Computed values

mBEEF gives BaY3Pd (space group No. 221) (remark: doubtful) a DOS within ~0.2 eV of EF of 1.397 states/eV per atom.
PBEsol predicts that Lu6Al2O (space group No. 225) has a DOS within ~0.2 eV of EF of 0.773 states/eV per atom, a GH of 49.02 GPa, a VRH Young's modulus of 120.5 GPa, a c11 of 127.7 GPa, a c12 of 47.51 GPa and a c44 of 56.05 GPa.
rev-vdW-DF2 gives copper aluminium diselenide (space group No. 160) a DOS within ~0.2 eV of EF of 0.091 states/eV per atom.
HSE06 gives Hf4N (space group No. 221) (under uniaxial strain of -2.25% in the [001] direction, other dimensions fixed) a DOS within ~0.2 eV of EF of 0.750 states/eV per atom, a ΔE vs. the undeformed cell of 7.179 meV atom⁻¹ and a uniaxial stress σ (positive in tension) of -5.970 GPa.
r2SCAN predicts that B2 RuZr (space group Pm-3m) has a DOS within ~0.2 eV of EF of 0.259 states/eV per atom and a Fermi velocity averaged over the Fermi surface of 7.413 10⁵ m/s.
TM gives In3Al2As4Sb (space group R3m) (on the lattice of Ga3Al2As4Sb) a DOS within ~0.2 eV of EF of 0.071 states/eV per atom.
PBEsol predicts that HfPt8 (space group I4/mmm) has a DOS within ~0.2 eV of EF of 0.907 states/eV per atom, a GH of 97.69 GPa, a VRH Young's modulus of 261.6 GPa, a c11 of 415.5 GPa, a c12 of 172.4 GPa and a c13 of 225.7 GPa.
BEEF-vdW predicts that Lu2RuP (space group No. 38) has a DOS within ~0.2 eV of EF of 0.523 states/eV per atom and a Fermi velocity averaged over the Fermi surface of 3.398 10⁵ m/s.
HSEsol predicts that WPtAg (space group No. 129) ((001) biaxial strain, ε = -2.4%) has a DOS within ~0.2 eV of EF of 0.385 states/eV per atom, a ΔE vs. the undeformed cell of 21.31 meV atom⁻¹ and an average in-plane normal stress (+ tensile, − compressive) of -9.079 GPa.
WC predicts that Pt3Ge2 (space group No. 164) (at the lattice parameters of Rh3Ge2) has a DOS within ~0.2 eV of EF of 0.641 states/eV per atom.
PBEsol gives CaPd2PGe (space group No. 107) a DOS within ~0.2 eV of EF of 0.461 states/eV per atom, a GH of 39.78 GPa, a VRH Young's modulus of 106.7 GPa, a c11 of 173.2 GPa, a c12 of 51.35 GPa and a c13 of 98.78 GPa.
PBEsol gives Fe7Co (space group Im-3m) a DOS within ~0.2 eV of EF of 0.861 states/eV per atom, a spin polarisation in the vicinity of the Fermi level of 31.43 % and a maximum spin magnetic moment on a single atom of 2.405 Bohr magnetons.